We ran DD-RSH-CAM on the K interstitial in zinc blende gallium phosphide (space group #216) (remark: this charge state isn't settled) and found that its distance from the K atom to its nearest neighbour, P (charge -1) is 2.65 Å.